With r2SCAN meta-GGA, we obtain for Se incorporated on the Te sublattice in tetragonal ZrInTe (space group P4/nmm, tetragonal) (1 in every 8 substituted) a length of lattice vector a of 4.016 angstrom, a cell parameter along the c axis of 8.946 angstrom, a doped-site bond distance d_avg, averaged over the 5 nearest neighbours of 2.949 angstrom and a change in cell volume per atom of -1.214 %.
Calculations on Pt incorporated on the Pd sublattice (11-fold site) in orthorhombic Pd7SnGe2 (space group Fmmm, orthorhombic) (1 in every 21 substituted) with r2SCAN meta-GGA yield a length of lattice vector a of 5.698 angstrom, a b of 5.701 angstrom, a cell parameter along the c axis of 19.97 angstrom, a doped-site bond distance d_avg, averaged over the 2 nearest neighbours of 2.483 angstrom and a change in cell volume per atom of 0.082 %.
With GGA-PBEsol, we obtain for a (010) film of Ga2PAs (about 14 Å thick ({11-20} on the underlying hexagonal axes)) a length of lattice vector a of 6.779 angstrom, a b of 6.873 angstrom, a mean distance to the closest neighbouring atom of 2.339 angstrom and a vertical distance between the top and bottom atoms of 12.32 angstrom.
Calculations on Rb2VAs2 (space group Ibam) with r2SCAN meta-GGA yield a length of lattice vector a of 7.503 angstrom, a b of 13.93 angstrom and a cell parameter along the c axis of 6.284 angstrom.
With r2SCAN meta-GGA, we obtain for Hf substituting for Ir (13-fold site) in Ir3Si (space group I4/mcm) (1 in 24) a length of lattice vector a of 5.278 angstrom, a cell parameter along the c axis of 8.001 angstrom, a doped-site bond distance d_avg, averaged over the 13 nearest neighbours of 2.781 angstrom and a change in cell volume per atom of 1.575 %.
With r2SCAN meta-GGA, we obtain for Co incorporated on the Mn sublattice in tetragonal Rb3MnH5 (space group I4/mcm, tetragonal) (1 in every 4 substituted) (remark: not the ground state) a length of lattice vector a of 7.892 angstrom, a cell parameter along the c axis of 11.93 angstrom, a doped-site bond distance d_avg, averaged over the 4 nearest neighbours of 1.646 angstrom and a change in cell volume per atom of -1.387 %.
With r2SCAN meta-GGA, we obtain for tetragonal VTaO4 (space group I41md, tetragonal) a length of lattice vector a of 6.614 angstrom and a cell parameter along the c axis of 6.057 angstrom.
With GGA-PBEsol, we obtain for rhombohedral WMo5Co7 (space group R3m, rhombohedral) a length of lattice vector a of 4.689 angstrom and a cell parameter along the c axis of 25.16 angstrom.